We ran scalar-relativistic r²SCAN on an isolated neutral B–B atom pair (lowest electronic state found, relative to the separated-atom limit) (remark: not checked against measurements) and found that its E_int at R = 0.05 Å is 5357.4 eV, its E_int at R = 0.07 Å is 3454.7 eV, its E_int at R = 0.1 Å is 2106.7 eV, its E_int at R = 0.125 Å is 1515.1 eV, its E_int at R = 0.15 Å is 1137.7 eV and its E_int at R = 0.2 Å is 690.3 eV.